Simulation summary

Compound, Functional, Remark, Amorphous limit of thermal conductivity (Cahill–Pohl) at room temperature [W/(m K)], Cahill-Pohl lower limit to the thermal conductivity at high T [W/(m K)], vL [km/s], Transverse sound speed cT [km/s]
melt-quenched amorphous Si0.94Mg0.06O0.384N1.038, r2SCAN+rVV10, a learned potential made the glass, 1.5, 2.1, 9.04, 5.23
amorphous Si21Sb13Te66, r2SCAN+rVV10, a learned potential made the glass; its conductivities tend to be high, 0.24, 0.24, 2.23, 1.21
melt-quenched amorphous Ge35Sb35Se30 (at.%), r2SCAN+rVV10, a learned potential made the glass; its conductivities tend to be high, 0.36, 0.37, 2.91, 1.62
melt-quenched amorphous (Al2O3)0.6(Y2O3)0.4, r2SCAN+rVV10, a learned potential made the glass, 1.1, 1.4, 6.38, 3.40
melt-quenched amorphous Si55B29H11C5 (mass density 2.268 g cm⁻³), r2SCAN+rVV10, a learned potential made the glass, 1.3, 1.7, 8.21, 4.82
amorphous Nb59Ti18Ba13Si10 oxide, r2SCAN+rVV10, a learned potential made the glass, 0.84, 0.92, 4.73, 2.55
melt-quenched amorphous As10Sb24Te58Se8 (at.%), r2SCAN+rVV10, a learned potential made the glass; its conductivities tend to be high, 0.24, 0.24, 2.20, 1.18
melt-quenched amorphous Hf0.8Al0.11Zr0.09O1.439N0.337, r2SCAN+rVV10, a learned potential made the glass, 0.95, 1.1, 5.02, 2.63
amorphous C86B8H6 at 3.199 g/cm³, r2SCAN+rVV10, a learned potential made the glass; the glass is under strong stress, 1.8, 6.2, 16.1, 10.1
melt-quenched amorphous C43H26B23Si8 (mass density 2.093 g cm⁻³), r2SCAN+rVV10, a learned potential made the glass, 1.8, 2.9, 9.64, 5.55
amorphous Si68Ca26Mg6 oxide, r2SCAN+rVV10, a learned potential made the glass, 1.0, 1.2, 5.65, 3.20
melt-quenched amorphous (Ta2O5)0.212(TiO2)0.085(TeO2)0.703, r2SCAN+rVV10, a learned potential made the glass, 0.66, 0.69, 3.52, 2.02